Simulation summary

[LDA] Ca-doped m-Hf0.25Zr0.75O2 (P21/c), 6.25 cat% Ca, with 3.12% compensating O vacancies, stress-free, one quasi-random Zr23Hf7Ca2O62 cell: orientationally averaged static dielectric constant, clamped cell = 18.4, smallest eigenvalue of the static ε_r tensor at zero strain change = 15.3, intermediate principal low-frequency dielectric constant at constant strain, ionic plus electronic = 19.3, largest principal static ε_r at constant strain = 20.6
[LDA] Ruddlesden-Popper Ba4Zr3O10, (001) film at +2% biaxial strain, space group Cmce, the ideal Ruddlesden-Popper cell's axes a ≤ b, single domain at 0 K and fixed strain (remark: not checked against measurements; its symmetry isn't settled): average total (electronic + ionic) dielectric constant = 85.8, through-thickness static relative permittivity = 24.3, static dielectric constant along a = 117, static permittivity ε_b = 117, static k value in the c direction = 24.3
[r²SCAN+rVV10] tetragonal La:HfO2 (space group P42/nmc) with 6.25% La on the cation sublattice, 1.56% compensating vacancies on the O sublattice and sequential dopant filling of adjacent cation layers perpendicular to the polar phase's c axis, stress-free, Hf30La2O63 cell (remark: this method missed its lab check; the tetragonal cell is distorted, and is tetragonal only on average; linear only in small fields): orientationally averaged static dielectric constant, clamped cell = 29.2, smallest eigenvalue of the static ε_r tensor at zero strain change = 24.8, intermediate principal low-frequency dielectric constant at constant strain, ionic plus electronic = 26.9, largest principal static ε_r at constant strain = 36.1
[r²SCAN+rVV10] monoclinic HfO2 (P21/c) with compensating vacancies on 1.56% of the O sites and 6.25 cat.% Y successively filling adjacent cation planes perpendicular to the b axis of the polar phase, stress-free, Hf30Y2O63 cell: orientationally averaged static dielectric constant, clamped cell = 17.2, smallest eigenvalue of the static ε_r tensor at zero strain change = 14.3, intermediate principal low-frequency dielectric constant at constant strain, ionic plus electronic = 18.0, largest principal static ε_r at constant strain = 19.2
[PBEsol] perovskite cell of 8 SrZrO3 units with co-substitution of 1 Zr by Y and 1 O by F, lowest arrangement found, stress-free, space group P1, pseudocubic axes a ≤ b ≤ c, single domain at 0 K and fixed strain (remark: the same calculation in r2SCAN+rVV10 missed its lab check; the cell is polar, so this may be a frozen ferroelectric's response): average total (electronic + ionic) dielectric constant = 34.6, static dielectric constant along a = 39.7, static permittivity ε_b = 31.8, static k value in the c direction = 32.5
[PBEsol] (Sc, P)-codoped t-Hf0.5Zr0.5O2 (P42/nmc) with dopants on 6.25% and 6.25% of cation sites, respectively, stress-free, one quasi-random Hf14Zr14Sc2P2O64 cell (remark: the same calculation in r2SCAN+rVV10 missed its lab check; the tetragonal cell is distorted, and is tetragonal only on average; the cell is held, and may deform if free; linear only in small fields): orientationally averaged static dielectric constant, clamped cell = 32.3, smallest eigenvalue of the static ε_r tensor at zero strain change = 23.2, intermediate principal low-frequency dielectric constant at constant strain, ionic plus electronic = 33.6, largest principal static ε_r at constant strain = 40.1
[r²SCAN+rVV10] tetragonal (P42/nmc) phase of ZrO2 doped with Y on 12.5% of cation sites, with 3.12% of the O sites vacant for charge compensation, clamped to the polar phase's (001) plane at -2% biaxial strain, in its own lowest orientation, one quasi-random Zr28Y4O62 cell (remark: this method missed its lab check): orientationally averaged static dielectric constant, clamped cell = 32.2, out-of-plane static permittivity at constant strain, with the four-fold axis perpendicular to the film = 24.2, smallest eigenvalue of the static ε_r tensor at zero strain change = 24.2, intermediate principal low-frequency dielectric constant at constant strain, ionic plus electronic = 33.9, largest principal static ε_r at constant strain = 38.4
[PBEsol] Cd-doped rock-salt MgO (8 Cd replacing Mg in 16 formula units), one quasi-random cell, stress-free, space group P1, pseudocubic axes a ≤ b ≤ c, single domain at 0 K and fixed strain (remark: the same calculation in r2SCAN+rVV10 missed its lab check; the gap is narrow, which makes responses unsure; r2SCAN+rVV10 misses the rise in permittivity seen in real (Be,Mg)O films): average total (electronic + ionic) dielectric constant = 24.1, static dielectric constant along a = 22.6, static permittivity ε_b = 23.3, static k value in the c direction = 26.4
[r²SCAN+rVV10 with PBEsol's Born charges and ε∞] perovskite polymorph of NaTaO3, (111) film at -2% biaxial strain, space group P21/c, pseudocubic axes a ≤ b ≤ c, single domain at 0 K and fixed strain (remark: this method missed its lab check; its force constants are noisier than usual; the soft mode is very sensitive to the pseudopotentials): average total (electronic + ionic) dielectric constant = 85.8, through-thickness static relative permittivity = 104, static dielectric constant along a = 76.9, static permittivity ε_b = 90.2, static k value in the c direction = 90.2
[r²SCAN+rVV10 with PBEsol's Born charges and ε∞] B1-MgO/B1-ZnO (110) superlattice, 1 and 1 cation planes in turn, stress-free, space group P4/mmm, pseudocubic axes a ≤ b, single domain at 0 K and fixed strain (remark: not checked against measurements; r2SCAN+rVV10 misses the rise in permittivity seen in real (Be,Mg)O films): average total (electronic + ionic) dielectric constant = 14.7, static permittivity ε_⊥ perpendicular to the layers = 14.8, static dielectric constant along a = 14.8, static permittivity ε_b = 14.8, static k value in the c direction = 14.4
[LDA] a (111) superlattice of perovskite CaTiO3 and CaZrO3, 1 and 1 cation planes in turn, stress-free, space group P21/c, pseudocubic axes a ≤ b ≤ c, single domain at 0 K and fixed strain (remark: the same calculation in r2SCAN+rVV10 missed its lab check; r2SCAN+rVV10 overestimates undoped CaTiO3's permittivity): average total (electronic + ionic) dielectric constant = 50.3, static permittivity ε_⊥ perpendicular to the layers = 49.9, static dielectric constant along a = 56.7, static permittivity ε_b = 47.1, static k value in the c direction = 47.1
[r2SCAN] monoclinic (P21/c) HfO2 with La on 3.12% and Y on 3.12% of cation sites and compensating vacancies on 1.56% of O sites, stress-free, one quasi-random Hf30LaYO63 cell: orientationally averaged static dielectric constant, clamped cell = 18.1, smallest eigenvalue of the static ε_r tensor at zero strain change = 15.3, intermediate principal low-frequency dielectric constant at constant strain, ionic plus electronic = 19.0, largest principal static ε_r at constant strain = 20.1